cubic dysprosium oxide, S_O defect by HSE06 -> d_min(S–Dy), q = 0 2.48 Å, S displacement from the ideal lattice site, charge state 0 0.40 Å, d_min(S–Dy), q = -1 2.49 Å, S displacement from the ideal lattice site, charge state -1 0.41 Å